Computed values

Hf3Mn2In [Cmmm, #65], same cell size and shape as Hf3Ti2In
functional: r²SCAN+rVV10
density of electronic states g(E) within roughly 0.2 eV on either side of the Fermi level: 0.778 states/eV per atom
spin polarisation of the electronic states near the Fermi level: -23.15 %
largest single-site spin moment (m_max): 3.944 μB

SrSiN2 [I-42d, #122]
functional: DFT-PBEsol
max. Γ phonon freq. (computed cell): 913.6 cm^-1